## Zn3SeS2 (P3m1, No. 156)
DD-r²SCANH with spin-orbit coupling results
calculated band gap E_g: 3.14 eV

## ilmenite-type ZnTiO3 (R-3, No. 148)
DD-r²SCANH with spin-orbit coupling results
calculated band gap E_g: 5.24 eV
measured: band gap 3.1 eV